PF3* dissociation to PF2* + F* on the NiAl(110) surface exposing both Al and Ni | harmonic transition-state theory on r²SCAN+rVV10//rev-vdW-DF2 (remark: the same calculation in rev-vdW-DF2 missed its lab check on barriers) | log10 of the forward rate constant in s⁻¹ (200 °C) 4.6 | log10 of the forward rate constant in s⁻¹ (300 °C) 6.2 | log10 of the forward rate constant in s⁻¹ (400 °C) 7.2 | log10 of the backward rate constant in s⁻¹ (300 °C, per site at unit coverages) 4.8 | log10 of the reaction probability per collision from the gas (300 °C) 0.0
clean C54-TiSi2(001) surface, reaction [C6H6N]* + HfCl4 → Cl* + [C6H6N]HfCl3 at a full inhibitor layer of aniline (bound by aniline → C6H6N* + H*; 4.5 per nm²), less one molecule per cell,, 1.57 nm² periodic slab, gas held at 10 Pa | transition-state theory on r²SCAN+rVV10 (remark: not checked against measurements; from a constrained structure, not a true saddle; the products lie above the transition state; the slab has a lower form; with estimated vibrations) | log10 of the net rate per site in s⁻¹, ignoring competing reactions (150 °C) -0.5 | log10 of the net rate per site in s⁻¹, ignoring competing reactions (250 °C) 0.2 | log10 of the net rate per site in s⁻¹, ignoring competing reactions (350 °C) 0.2